DFT results

At the scalar-relativistic LDA level, an isolated neutral K–Sb atom pair (for the lowest-energy unrestricted determinant found) (remark: unlike r2SCAN's) shows a number of spin-up minus spin-down electrons with the atoms 0.25 Å apart of 2 and a number of spin-up minus spin-down electrons with the atoms 0.6 Å apart of 2. At the r2SCAN+rVV10 level, the antipolar Pbca phase of Hf0.5Zr0.5O2 with Ga substituted on 18.8% of the cation sites and 4.69% of the O sites vacant for charge compensation (0 GPa, Hf13Zr13Ga6O61 quasirandom supercell, single configuration) shows an effective coordination of O atoms of 3.3 and a mean bond length at O sites of 2.094 Å. According to r2SCAN, cleavage along the (110) plane of NbC (niobium carbide) [Fm-3m, #225] (niobium and carbon in the top layer of each fracture surface, split between planes spaced 1.58 Å apart) (remark: r2SCAN probably overstates the clean faces' magnetism) has a normal traction Tn at rigid opening δ = 1.4 Å of 26.2 GPa, a normal traction Tn at rigid opening δ = 1.9 Å of 14.7 GPa, a normal traction Tn at rigid opening δ = 2.6 Å of 6.29 GPa and a normal traction Tn at rigid opening δ = 3.6 Å of 1.83 GPa. According to PBEsol, the C11b WSi2(110) / about 10 Å of melt-quenched TaN / C11b WSi2(110) junction (3 small samples computed, value for the lowest in energy, bottom layer written first and top layer last, close-packed atomic rows parallel) (remark: the same calculation in r2SCAN missed its lab check; a learned potential made the glass) has a rigid-separation work at the weakest cleavage plane of 4.24 J m-2, a work of separation after relaxation at the weakest rigid cleavage plane of 3.50 J m-2, a rigid work of separation (between the lower WSi2 and the TaN) of 4.72 J/m² and a rigid work of separation (between the TaN and the upper WSi2) of 4.24 J/m². At the r2SCAN+rVV10 level, the reaction Hf-O + H2 → Hf-H + H-O of one molecule with one Hf-O bond in amorphous-phase HfSiO4 (at one 2.24 Å bond picked as typical, with the attacked Hf bonded to 6 O, and the leaving O to 1 Si and 2 Hf at angles of 104° and 127° to the bond, in the product) (remark: a learned potential made the glass; other bonds change too; the attacked bond doesn't fully break) shows a net Bader charge of the hafnium atom under attack of 2.59 e, a Bader charge on the leaving O atom of -1.48 e, a q_Bader(attacking H of the molecule) of -0.55 e and a Bader charge on the transferred H atom of 0.70 e. At the PBEsol on rescaled RPBE geometries level, N at a vacancy trap site in Ni (nickel) [Fm-3m, #225] (ferromagnetic state, 5-fold Ni-coordinated N, including the cost of creating the vacancy, NH3 as N source and H2 as by-product) (remark: not checked against measurements) shows a solution energy without ZPE correction of 2.87 eV and an E_sol incl. RPBE ZPE of 2.46 eV. At the LDA level, aluminum-doped HfO2 in the polar Pca2_1 phase, Al on 6.25% of cation sites with compensating V_O on 1.56% of O sites (film constrained in plane to the (001) net of the polar phase, biaxially strained by -2%, own lowest-energy orientation, alloy modeled by one Hf30Al2O63 SQS) (remark: not checked against measurements) shows a calculated Eg (counting any defect levels) of 3.74 eV. At the rev-vdW-DF2 level, [Al(CH3CH(CH2)CH3)3F] adsorbed on the IrAl(110) slab with both Al and Ir in its terminating layer (remark: a bond is so stretched that an adsorbate may be little more than its pieces) shows a net charge of the adsorbed species by Bader analysis of -0.47 e, an adsorption-induced work function change at a coverage of one adsorbate per 1.79 nm² of -0.70 eV and a maximum harmonic vibrational wavenumber of the adsorbate of 3006 cm⁻¹. At the DD-PBE0 on HSE06 geometries level, Ta on Si's site in β-Si3N4 [P63/m] (charge 0, spin 1/2, about Cs symmetry, nucleus: Si with 4 N at 1.69 to 1.74 Å, 3.04 Å from the atom with the most spin, mean of 2 alike) (remark: the isotropic part lacks core polarization) shows an isotropic hyperfine constant a(²⁹Si) of -46.2 MHz and a ²⁹Si dipolar hyperfine coupling T (A∥ = a_iso + 2T) of -2.81 MHz. According to rev-vdW-DF2, Ru in place of one Si atom 5.6 Å below the Si-terminated ZrSi2(021) surface (axes c < a < b, Ru relaxes off the site) has a perpendicular height of ruthenium measured from the outermost atoms of the clean surface of -6.29 Å, an off-centre displacement of the ruthenium atom of 1.93 Å, a distance between Ru and the closest Si atom of 2.31 Å, a Ru Bader charge of -1.51 e and a Δr_max (host atoms) of 0.42 Å. At the transition-state theory on ωB97M-V//r2SCAN+rVV10 level, the reaction O-SiH(NMe2)2* + O3 → O-Si(NMe2)2(OOOH)* (oxidant's insertion; following O-H* + SiH(NMe2)3 → O-SiH(NMe2)2* + HNMe2; the grafted Si is bonded to one O of the surface) on α-cristobalite SiO2(101) with 4.9 single Si-OH groups per nm² (surface supercell of 1.63 nm²) (remark: not checked against measurements; one determinant describes ozone poorly) shows a log₁₀ of the rate of crossing the barrier from the gas, per free site, in s⁻¹, at p = 1 Torr and T = 100 °C of -0.7, a log₁₀ of the rate of crossing the barrier from the gas, per free site, in s⁻¹, at p = 1 Torr and T = 200 °C of 0.0, a log₁₀ of the rate of crossing the barrier from the gas, per free site, in s⁻¹, at p = 1 Torr and T = 300 °C of 0.5, a log₁₀ of the rate of crossing the barrier from the gas, per free site, in s⁻¹, at p = 1 Torr and T = 400 °C of 0.9 and a common logarithm of the rate constant in s⁻¹ for the adsorbed reactant to cross the barrier at 100 °C of 9.4. According to r2SCAN+rVV10, the reaction butanal → butanal* (bound by its C and its O) on amorphous TiO2 surface bearing 4.1 OH groups per nm² (supercell area of 1.46 nm²) (remark: one patch of a glass that a learned potential made) has a Bader charge on the reacting Ti atom in the transition state of 2.37 e and a Bader charge on the reacting C atom in the transition state of 1.01 e. According to B2GP-PLYP-D3(BJ)//ωB97X-D3(BJ), the gas-phase dissociative ionization e⁻ + SiCl2BrI → SiClBrI⁺ + Cl + 2 e⁻ (remark: not checked against measurements) has a reaction threshold energy from thermochemistry at 0 K of 11.89 eV. At the a mean-field microkinetic model on r2SCAN+rVV10//rev-vdW-DF2 (worse than guessing on published processes) level, thermal ALD of iridium on Ir(111) with Ir(N,N'-dimethylacetamidinate)(CO)2 followed by O2 (doses: 10 Pa for 2 s then 100 Pa for 10 s, with 5 s purges, Me-amd: N,N'-dimethylacetamidinate) (remark: this model missed its lab check; the model has no sink for the precursor's carbon, so any that stays limits growth; no growth of Ir, with solid C favoured; that may be false, as this functional puts deposition too far uphill; not yet steady) shows a net Ir growth per cycle at 100 °C of 0.033 atoms/nm². According to ωB97M-V//ωB97X-D3(BJ), the gas-phase dissociative ionization e⁻ + Sn(allyl)Cl3 → Sn(allyl)Cl2 + Cl⁺ + 2 e⁻ (remark: not checked against measurements) has a reaction threshold energy from thermochemistry at 0 K of 16.63 eV. According to LDA, wurtzite-phase AlN ((0001) film, -3% biaxial strain, lowest-barrier unconstrained switching path found, 48 f.u.) (remark: not checked against measurements) has an energy barrier to polarisation reversal, ΔEb of 113.0 meV per formula unit. According to G0W0 from r2SCAN + r2SCAN relaxation energies, Ag on In's site in bixbyite In2O3 [Ia-3] (on the 24d site with 6 O neighbours at a mean 2.19 Å) (remark: less sure for a partly filled d or f shell; the host's gap may be too narrow; not converged with the cell's size; not checked against measurements) has a transition level ε(0/+1) measured from the VBM of 1.01 eV and an acceptor ionization energy (-1/0) of 2.08 eV. According to r2SCAN, the RhSi(100) surface Si vacancy (B20, Rh/Si-terminated) (unreconstructed surface, lowest-energy termination) (remark: not checked against measurements) has a Vineyard attempt frequency (along the slower of two perpendicular surface axes) of 54 THz and a magnitude of the saddle's imaginary frequency (along the slower of two perpendicular surface axes) of 2.4 THz. At the PBEsol level, the Al-terminated θ-CuAl2(110) / about 10 Å of melt-quenched TiN / Al-terminated θ-CuAl2(110) junction (3 small samples computed, value for the lowest in energy, bottom layer written first and top layer last, close-packed atomic rows parallel) (remark: the same calculation in r2SCAN missed its lab check; a learned potential made the glass) shows a rigid-separation work at the weakest cleavage plane of 2.29 J m-2, a work of separation after relaxation at the weakest rigid cleavage plane of 1.84 J m-2, a rigid work of separation (between the lower CuAl2 and the TiN) of 2.29 J/m² and a rigid work of separation (between the TiN and the upper CuAl2) of 2.70 J/m². According to ωB97M-V//ωB97X-D3(BJ), gaseous PtCl3 (name: platinum trichloride) has a cation relaxation energy (E_relaxed − E_neutral geometry) of -0.47 eV and a change in anion energy upon geometry optimization from the neutral structure of -0.17 eV. At the scalar-relativistic CCSD(T) level, an isolated neutral Ne–Ni atom pair (pair energy minus the sum of the isolated-atom energies, lowest state found) (remark: not checked against measurements) shows a two-body interaction energy at 1.6 Å separation of 2.213 eV, a two-body interaction energy at 1.8 Å separation of 1.145 eV, a two-body interaction energy at 2.2 Å separation of 0.389 eV, a two-body interaction energy at 2.4 Å separation of 0.273 eV and a two-body interaction energy at 2.6 Å separation of 0.192 eV. At the LAK on r2SCAN geometries level, a Ga atom (bonded to 4 O at 1.82 to 1.86 Å) in reduced-density amorphous InGaZnO4 (ρ = 5.24 g cm⁻³) (defect-free, melt-quenched sample 2) (remark: such values missed their lab check; a learned potential made the glass) shows a ⁷¹Ga quadrupole coupling C_Q (eQV_zz/h) of 8.6 MHz. At the HSE06 ΔSCF on r2SCAN geometries level, the O atom (of those within 4 Å) whose 1s level changes most at an O vacancy (charge +2) in amorphous gallium zinc oxide with an atomic Ga:Zn ratio of 1:2 (remark: not checked against measurements; a learned potential made the glass; without the cell's charged background, about 0.2 eV higher per unit of positive charge; most sites include a lasting rearrangement of the glass) shows an average O 1s binding energy shift of 7 sites with respect to the O average in the defect-free film of 0.55 eV, a ΔBE(O 1s) relative to the O mean in the defect-free film (min of 7 sites) of -0.06 eV and an O 1s binding energy minus its mean over O atoms in the defect-free film, highest of 7 sites of 1.33 eV. At the PBE0-D3(BJ)//ωB97X-D3(BJ) level, gaseous AlCl3(PH3) (name: trichloro(phosphine)aluminium) (remark: not checked against measurements) shows an IP_vert of 10.52 eV, an adiabatic electron affinity (EA_a) of 0.84 eV and a vertical photodetachment energy of the anion of 2.13 eV.